Crystal  Case  Method  Remark  Result
gas-phase electron-impact dissociative ionization e + AlH₃ → AlH₂⁺ + H + 2e  -  ωB97M-V//ωB97X-D3(BJ)  not checked against measurements  thermochemical threshold energy at 0 K 10.61 eV
amorphous InGaZnO4 of low density (5.53 g/cm³)  Ga atom (bonded to 4 O; 2.86 Å from the defect) at interstitial H (charge -1; as a hydroxyl; nearest metals Ga at 2.4 Å, In at 2.8 Å, In at 2.8 Å, Ga at 2.9 Å and Zn at 2.9 Å)  LAK on r2SCAN geometries  such values missed their lab check; a learned potential made the glass; it may ionize in a larger cell; metals trap two of the electrons, and in HSE06 such forms are almost never as stable as charge +1; includes a lasting rearrangement of the glass  quadrupole coupling C_Q of ⁷¹Ga -18.6 MHz
oxygen vacancy near the a-HfO₂/a-SiO₂ interface  3.1 Å into the amorphous SiO2 from interface 1, at a site bonded to 2 Si  HISS  one site in one model; the same calculation in HSE06 missed its lab check  effective correlation energy U (charge +1) -1.08 eV; effective correlation energy U (charge 0) 2.86 eV; effective correlation energy U (charge -1) 0.65 eV
amorphous SiO₂ with 4.1 OH/nm²  reaction [C2H3O2]* + WF6 → F* + [C2H3O2]WF5 at a full inhibitor layer of acetic acid (bound by AcOH + OH* → C2H3O2* + H2O; 3.4 per nm²), less one molecule per cell,, 1.45 nm² cell, gas at 10 Pa  transition-state theory on optB88-vdW//r2SCAN+rVV10  not checked against measurements; an unconfirmed saddle; one patch of a glass that a learned potential made; the slab has a lower form; with estimated vibrations  log10 of the net rate per site in s⁻¹, ignoring competing reactions (250 °C) -6.0; log10 of the net rate per site in s⁻¹, ignoring competing reactions (400 °C) -5.1; log10 of the net rate per site in s⁻¹, ignoring competing reactions (550 °C) -4.6